| Compound | Method | Remark | Valence offset (film less substrate) [eV] | Conduction offset (film less substrate) [eV] |
|---|---|---|---|---|
| ZnAl2O4 (100)/PtP2 (100) | r2SCAN+rVV10 with HSE06 band edges | - | -2.96 | 1.32 |
| hexagonal CdS (0001)B/InAs (111)A | r2SCAN+rVV10 with HSE06 band edges | - | -1.56 | 0.342 |
| cubic CsPbBr3 (100)/BaSnO3 (100) | r2SCAN+rVV10 with HSE06 band edges | - | 2.96 | 1.40 |
| P63/mmc ScAl3C3(0001) on P63mc ZnO(0001)B, fit 2 | r2SCAN+rVV10 with HSE06 band edges | - | 3.26 | 1.47 |
| F-43m CdS(110) on P42/mnm MgF2(101), fit 2 | r2SCAN+rVV10 with HSE06 band edges | - | 4.08 | -3.44 |
| rhombohedral MoS2 (0001)/ZnTiO3 (0001) | r2SCAN+rVV10 with HSE06 band edges | - | 0.932 | -2.42 |
| F-43m CdS(110) on R-3m RbTmS2(10-14) | r2SCAN+rVV10 with HSE06 band edges | 4f levels left out | -0.00804 | -1.08 |
| NaBr (100)/Rb2HgO2 (001) | r2SCAN+rVV10 with HSE06 band edges | - | -2.05 | -0.104 |
| P63/mmc BN(0001) on P63mc CdS(10-10), fit 2 | r2SCAN+rVV10 with HSE06 band edges | - | -0.101 | 3.22 |
| Li2S (110)/InP (100), coincidence cell 4 | r2SCAN+rVV10 with HSE06 band edges | - | -1.61 | 1.33 |
| BAs (110)/KTbS2 (10-14) | r2SCAN+rVV10 with HSE06 band edges | 4f levels left out | 0.691 | -0.695 |
| LaSF (001)/Si (100) | r2SCAN+rVV10 with HSE06 band edges | - | -1.99 | -0.754 |